DFT results

ordered Sr0.8Ca0.2O [I4/m], Y dopant on a Ca site, site fraction 1/4 by DFT-HSE06 -> calculated width of the largest electronic gap close to EF 4.748 eV, calculated energy gap between occupied and unoccupied states 0.000 eV
ordered Zr2PtPdAl0.5Ga1.5 [Imm2] by DFT-PBEsol -> volume 16.7 A^3/atom
ordered In0.75Ga0.25As0.75Sb0.25 [Pm], Hf dopant on an In site (next to 2 As and 2 Sb), site fraction 1/12 by DFT-HSE06 -> calculated energy gap between occupied and unoccupied states 0.000 eV
Sr2MgSb2 [Cmc21] by DFT-HSE06 -> volume 34.2 A^3/atom
YAg2Al [Fm-3m], Au dopant on an Ag site, site fraction 1/32 by DFT-r2SCAN -> a-axis length 6.803 Å, mean dopant-site bond length (CN = 8) 2.920 Å, volume change per atom 0.009 %
Ca2Ir2InSn3 [Cm], neutral Sn-on-Ca antisite (next to 2 In, 3 Ir and 8 Sn), 32-atom cell, from the pure elements by DFT-PBEsol -> E_f 1.62 eV
Co9AgCu2 [C2/m], Mn dopant on a Cu site, site fraction 1/8 by DFT-r2SCAN -> near-Fermi-level density of states (DOS, window half-width ≈ 0.4 eV) 0.770 states/eV per atom, spin polarisation in the vicinity of the Fermi level -65.74 %, total spin moment ms of the cell 71.96 μB, maximum local spin moment 3.466 μB
CaCu2As2 [P-3m1] by DFT-HSE06 -> near-Fermi-level density of states (DOS, window half-width ≈ 0.4 eV) 0.421 states/eV per atom